formula, symmetry, case, theory, remark, result
LiBeAs, P4/nmm, "(001) surface, 12.1 Å film", PBE0@PBE, -, calculated E_g (direct) 2.507 eV
(001) In2Ga surface, I4/mmm, 18.9 Å film, DFT (PBEsol), -, workfunction 4.07 eV
(110) L10 FeNi surface, P4/mmm, 8.7 Å film, DFT (PBEsol), -, workfunction 4.70 eV
In2GaSb3Te9, -, sheet, DFT (PBEsol), doubtful, electron affinity χ 4.66 eV
(111) L12 PtFe3 surface, Pm-3m, 8.6 Å film, MEAM (force field), -, surface energy 2.32 J m⁻²
Ag2ClBr, R-3m, -, r2SCAN meta-GGA, -, calculated largest E_g near the Fermi energy 1.219 eV; calculated HOMO-LUMO energy gap ΔE_HL 1.219 eV
antifluorite Li2S, Fm-3m, -, HSE06@PBE, -, calculated E_g (direct) 5.322 eV
RuCo2, -, "(100) film, about 9 Å thick ({10-12} on the underlying hexagonal axes), with Ir for the outermost Co", r2SCAN meta-GGA, -, electronic density of states near the Fermi level (within about 0.2 eV) 1.053 states/eV per atom; spin polarisation near the Fermi level -13.04 %; maximum site-projected spin moment 1.852 Bohr magnetons
Li2SiO3, Cmc2_1, -, optB86b-vdW, -, calculated band gap 5.34 eV
ordered In0.75Ga0.25As, R3m, "substitutional Pb impurity at the Ga site, 1 in 4", AM05, doubtful: it includes the strain energy of another functional's geometry, substitution energy 1.08 eV
BiSbTe3, C2/m, "sheet, 1 layer", HSE06@PBE, -, calculated E_g (direct) 1.421 eV
ordered Cd0.5Zn0.5O, Cm, -, r2SCAN meta-GGA, -, volume per atom 14.0 Å³/atom
(110) VNbC2 surface, P4/mmm, 6.5 Å film, DFT (PBE), -, surface energy 1.29 J m⁻²
rocksalt CdSe, -, -, PBE+D3(BJ), doubtful, electronic density of states near the Fermi level (within about 0.2 eV) 0.174 states/eV per atom
(100) ordered W0.5Mo0.5 surface, Cmmm, 9.5 Å film, DFT (PBEsol), -, workfunction 4.13 eV
(11-20) AuYS2 surface, P3m1, 11.0 Å film, DFT (PBE), -, electron affinity χ 3.32 eV